Calculated properties

We ran hybrid DFT (HSE06) on KHg2AlS4 (space group No. 23) and found that its calculated energy band gap is 2.7 eV. We ran hybrid DFT (HSE06) on Sc4CuAgGa6 (space group No. 42) and found that its calculated energy band gap is 0.0 eV. As measured, unstrained BN (cubic, F-43m) has a band gap of 6.36 eV (indirect). When boron nitride (space group No. 216) (-1% biaxial strain parallel to (111)) is calculated with hybrid DFT (HSE06), the calculated energy band gap is 5.9 eV. When HgPbSe2 (space group No. 115) (+3% biaxial strain parallel to (110)) is calculated with M11, the calculated energy band gap is 4.5 eV. When CrMn2Pd (space group No. 225) is calculated with DFT (r2SCAN), the calculated energy band gap is 0.0 eV. We ran DFT (PBEsol) on HfZrMoNi (space group No. 99) and found that its calculated energy band gap is 0.0 eV. When Hf10PbSi (space group No. 12) (lattice fixed to that of Ti10PbSi) is calculated with hybrid DFT (HSE06), the calculated energy band gap is 0.0 eV. When LaCo2Al (space group R-3m) (on the lattice of LaPd2Al) is calculated with hybrid DFT (HSE06), the calculated energy band gap is 0.0 eV. When AlBN2 (space group No. 160) (at 10 GPa) is calculated with DD-RSH-CAM, the calculated energy band gap is 5.1 eV. When Hg4BeSeTe4 (space group No. 160) is calculated with B3LYP, the calculated energy band gap is 0.3 eV. We ran MS2 on InAl4BAs6 (space group No. 156) and found that its calculated energy band gap is 0.0 eV. We ran WC on Al3P2Sb (space group No. 119) (+1% axial strain in the [001] direction) and found that its calculated energy band gap is 0.9 eV. We ran AM05 on In2AlN3 (space group P3m1) and found that its calculated energy band gap is 0.4 eV. When ordered Ga0.4Al0.6As (space group No. 8) (-2.4% strain along [100], no Poisson relaxation) is calculated with DFT (r2SCAN), the calculated energy band gap is 1.6 eV. When TiNi2 (space group No. 227) is calculated with HSEsol, the calculated energy band gap is 0.0 eV. We ran hybrid DFT (HSE06) on CaLaPd2As2 (space group P-3m1) (+1.2% uniaxial strain along [11-20]) and found that its calculated energy band gap is 0.0 eV.